First-principles data

compound  symmetry  method  result
CPONCl2  P21/c  r²SCAN+rVV10  electron mass (at 5° from the normal to the ab plane) 2.3 m_e; electron mass (along b) 4.6 m_e; electron mass (at 5° from a) 8.1 m_e
PmNd₂Rb₃S₆  C2/m  r²SCAN+rVV10  electron mass (along a) 0.50 m_e; electron mass (along b) 0.50 m_e; electron mass (normal to the ab plane) 0.70 m_e